First-principles data

crystal & symmetry & theory & result \\
\hline
YFe2AlC & Cmcm & DFT-r2SCAN & closest Fe–C contact distance 1.82 Å; closest Fe–Al contact distance 2.45 Å; closest Y–C contact distance 2.60 Å \\
Cu4S2Cl5 & P-1 & DFT-r2SCAN & shortest S–S bond length 2.04 Å; closest Cu–Cl contact distance 2.22 Å \\